Computed values

A surface Mg atom (bonded to 5 O; 2.2 Å below the adsorbate-free surface's top heavy atom) beside intact adsorbed ZrCp(NMe2)3 on pristine MgO(100) (coverage = 0.71/nm2) was studied in PBEsol ΔSCF on r2SCAN+rVV10 geometries (remark: its lab check passed, but had no case like this; its calibration, in a metal, may not carry over; a bond of the surface opens), where its core-level Mg 2p3/2 binding energy (from the vacuum level of the adsorbate-free surface, calibrated to one measured line) equals 53.27 eV.